| Compound | System | Functional | Electron work function [eV] |
|---|---|---|---|
| MoPt2 | slab model of the (001) surface, ~12 Å thick, outermost Pt replaced by Pd | GGA-PBEsol | 5.18 |